Calculated properties

formula & space group & theory & remark & result \\
\hline
Sc5NO5 & C2/m & SevenNet-0 (machine-learned potential) & - & lowest ω_opt(Γ) (< 0 if imaginary) 118.8 cm-1 \\
FeIr2Rh & Pmm2 & MACE-MPA-0 (machine-learned potential) & not the ground state & lowest ω_opt(Γ) (< 0 if imaginary) 117.4 cm-1 \\
RhCo3Ni2 & P3m1 & SevenNet-l3i5 (machine-learned potential) & - & lowest ω_opt(Γ) (< 0 if imaginary) 57.72 cm-1 \\
MoCuAl4 & P4/mmm & EAM (force field) & doubtful: it relaxed to a cell whose proportions differ from the given one's by over 8% & lowest ω_opt(Γ) (< 0 if imaginary) 76.68 cm-1 \\
ordered Mg0.2Zn0.8Sc & P4/mmm & PBEsol & - & lowest ω_opt(Γ) (< 0 if imaginary) 66.11 cm-1 \\
Mn2GeI6 & P-31m & rVV10 & not the ground state & lowest ω_opt(Γ) (< 0 if imaginary) 45.76 cm-1 \\
Nb5Ir4Pd & P4/mmm & PBEsol & - & lowest ω_opt(Γ) (< 0 if imaginary) 48.65 cm-1 \\
As5P & Aem2 & PET-MAD-S 1.6+D3(BJ) (machine-learned potential) & doubtful: it relaxed to a cell whose proportions differ from the given one's by over 8% & lowest ω_opt(Γ) (< 0 if imaginary) 28.91 cm-1 \\
Y2ScAlO6 & R-3 & PBEsol & - & lowest ω_opt(Γ) (< 0 if imaginary) 119.6 cm-1; orientationally averaged electronic relative permittivity εr,∞ 4.508; n∞ (orientational average) 2.123; optical anisotropy Δn (ne − no) -0.130 \\
La2PTe & R3m & PBEsol & - & lowest ω_opt(Γ) (< 0 if imaginary) 101.4 cm-1 \\
WCoPt & Imm2 & PET-OMat-S (machine-learned potential) & - & lowest ω_opt(Γ) (< 0 if imaginary) 112.3 cm-1 \\
FeNi5 & P4/mmm & PBEsol & - & lowest ω_opt(Γ) (< 0 if imaginary) 115.5 cm-1 \\
ordered Ta1.5Nb0.5Mn & P4/mmm & SevenNet-l3i5 (machine-learned potential) & - & lowest ω_opt(Γ) (< 0 if imaginary) 40.80 cm-1 \\
Ba2SnTe3 & C2/c & PBEsol & - & lowest ω_opt(Γ) (< 0 if imaginary) 31.34 cm-1 \\
K3Cl2I & P-3m1 & MACE-MPA-0+D3(BJ) (machine-learned potential) & - & lowest ω_opt(Γ) (< 0 if imaginary) 56.10 cm-1 \\
Ta3IrRh2 & P4/mmm & PBEsol & - & lowest ω_opt(Γ) (< 0 if imaginary) 71.43 cm-1 \\
Cd2Zn3S2Te3 & R3m & Stillinger-Weber (force field) & - & lowest ω_opt(Γ) (< 0 if imaginary) 36.53 cm-1 \\
BaSr4Ca8 & C2/m & PBEsol & - & lowest ω_opt(Γ) (< 0 if imaginary) 28.23 cm-1 \\
CoCu & R-3m & PBEsol & - & lowest ω_opt(Γ) (< 0 if imaginary) 91.70 cm-1 \\
NbVMo2 & Fm-3m & PET-MAD-S 1.6 (machine-learned potential) & - & lowest ω_opt(Γ) (< 0 if imaginary) 181.9 cm-1 \\
Ca4Rh2Zn3 & C2/m & PET-OMat-S (machine-learned potential) & - & lowest ω_opt(Γ) (< 0 if imaginary) 72.61 cm-1 \\
La2Pd6B & R-3m & SevenNet-0 (machine-learned potential) & doubtful: it relaxed to a cell whose proportions differ from the given one's by over 8% & lowest ω_opt(Γ) (< 0 if imaginary) 46.77 cm-1 \\
In2GaAsSb2 & I-4m2 & PBEsol & - & lowest ω_opt(Γ) (< 0 if imaginary) 42.84 cm-1 \\
Mg4Pt5Al & P4/mmm & PBEsol & - & lowest ω_opt(Γ) (< 0 if imaginary) 43.55 cm-1 \\